Computed values

When one impact of a neutral 50 eV Ar atom on clean (110)-oriented molybdenum surface (75° off normal, 0 K slab, initial line of flight 1.79 and 1.24 Å from two Mo atoms of the top layer, depth z positive into the slab from the outermost host atom) is calculated with r2SCAN molecular dynamics (remark: one trajectory, not a mean), the total kinetic energy of the slab atoms after 25.9 fs is 0.00 eV, the total kinetic energy of the slab atoms after 30.1 fs is 0.00 eV, the total kinetic energy of the slab atoms after 61.4 fs is 0.16 eV, the total kinetic energy of the slab atoms after 94 fs is 0.58 eV, the total kinetic energy of the slab atoms after 128 fs is 0.31 eV and the total kinetic energy of the slab atoms after 161.9 fs is 0.36 eV.

When one impact of a neutral 50 eV Ar atom on Si(100)-2×1 fully covered by Br-Si-Si-Br dimers (along the normal, straight-in line passing 0.93 Å from Br (z = +2.1 Å) and 0.70 Å from Si (z = 0), z from the top, slab at 0 K, depth convention positive below the host's highest atom) is calculated with r2SCAN molecular dynamics (remark: one trajectory, not a mean), the total kinetic energy of the slab atoms after 297.1 fs is 10.58 eV and the total kinetic energy of the slab atoms after 549.1 fs is 9.72 eV.

When one impact of a neutral 50 eV Ar atom on substrate-free graphene (perpendicular incidence, nominal impact point 0.1 Å from the midpoint of the top layer's widest interatomic gap, incidence axis 1.32 and 1.36 Å from C atoms in that layer, Ts = 0 K, depth zero at the host's topmost atom and increasing into the bulk) is calculated with r2SCAN molecular dynamics (remark: one trajectory, not a mean), the total kinetic energy of the slab atoms after 41.2 fs is 20.31 eV, the total kinetic energy of the slab atoms after 81.8 fs is 18.79 eV, the total kinetic energy of the slab atoms after 115.4 fs is 20.54 eV, the total kinetic energy of the slab atoms after 137.8 fs is 27.26 eV, the total kinetic energy of the slab atoms after 158.7 fs is 25.24 eV and the total kinetic energy of the slab atoms after 178.9 fs is 18.89 eV.

We ran r2SCAN molecular dynamics on one impact of a neutral 50 eV Ar atom on reconstructed amorphous SiO2 with F (normal incidence at 0 K, aimed 0.1 Å off the highest Si, the path missing an F 0.8 Å above the top by 0.89 Å and an Si 0.4 Å below the top by 0.10 Å, z measured downward from the host's highest atom, negative above it) (remark: one trajectory, not a mean; a learned potential made the glass) and found that its total kinetic energy of the slab atoms after 25.6 fs is 24.08 eV, its total kinetic energy of the slab atoms after 38.6 fs is 29.62 eV, its total kinetic energy of the slab atoms after 51.2 fs is 25.76 eV, its total kinetic energy of the slab atoms after 62.7 fs is 24.39 eV, its total kinetic energy of the slab atoms after 74.7 fs is 23.24 eV and its total kinetic energy of the slab atoms after 115.9 fs is 16.53 eV.

When one impact of a neutral 15 eV Ar atom on GaN(0001) with θ(Cl) = 3/4 ML, 1 ML being one per top Ga (incident along the surface normal, impact point 0.1 Å from the centre of the widest gap among the topmost atoms, path 0.89 Å from Ga at 0.1 Å below the top and 0.96 Å from N at 0.7 Å below the top, substrate at 0 K, depths relative to the highest host atom, positive downward) is calculated with r2SCAN molecular dynamics (remark: one trajectory, not a mean), the total kinetic energy of the slab atoms after 53.5 fs is 4.09 eV, the total kinetic energy of the slab atoms after 59.1 fs is 4.87 eV, the total kinetic energy of the slab atoms after 101.2 fs is 5.02 eV, the total kinetic energy of the slab atoms after 143.3 fs is 4.59 eV, the total kinetic energy of the slab atoms after 162.9 fs is 5.29 eV and the total kinetic energy of the slab atoms after 202.2 fs is 6.31 eV.

When one impact of a neutral 25 eV Ar atom on AlN(0001) with a 75:25 NH2/NH3 termination of the top Al atoms (along the surface normal, aiming point 0.1 Å from the uppermost Al atom, trajectory missing H 0.6 Å above the top by 0.75 Å and H 0.5 Å above the top by 0.90 Å, 0 K slab, depth d > 0 below the host's highest atom, d < 0 above it) is calculated with r2SCAN molecular dynamics (remark: the total energy wasn't well conserved; one trajectory, not a mean), the total kinetic energy of the slab atoms after 96.9 fs is 9.64 eV, the total kinetic energy of the slab atoms after 127.6 fs is 9.49 eV, the total kinetic energy of the slab atoms after 150.6 fs is 8.95 eV, the total kinetic energy of the slab atoms after 187.1 fs is 9.39 eV, the total kinetic energy of the slab atoms after 203.1 fs is 7.86 eV and the total kinetic energy of the slab atoms after 243.5 fs is 8.25 eV.

When one impact of a neutral 25 eV Ar atom on initially bare W(110), after adding 14.2 F per nm² (incident along the normal, on a line that passes 1.68 Å from F 1.6 Å above the top and 1.37 Å from F 1.3 Å above the top, slab at 0 K, depths below the host's highest atom, negative above it) is calculated with r2SCAN molecular dynamics (remark: one trajectory, not a mean), the total kinetic energy of the slab atoms after 158.2 fs is 5.44 eV and the total kinetic energy of the slab atoms after 498 fs is 5.62 eV.

We ran r2SCAN molecular dynamics on one impact of a neutral 25 eV H atom on pristine amorphous Al2O3 surface (normal incidence, aimed 0.1 Å from the highest Al atom, along a line passing 0.10 Å from Al 0.5 Å below the top and 1.69 Å from O at the top, slab at 0 K, depths measured down from the host's highest atom, negative above it) (remark: one trajectory, not a mean; a learned potential made the glass) and found that its total kinetic energy of the slab atoms after 5.7 fs is 2.99 eV, its total kinetic energy of the slab atoms after 6.7 fs is 2.99 eV, its total kinetic energy of the slab atoms after 7.6 fs is 2.92 eV, its total kinetic energy of the slab atoms after 8.6 fs is 2.85 eV and its total kinetic energy of the slab atoms after 48.8 fs is 1.12 eV.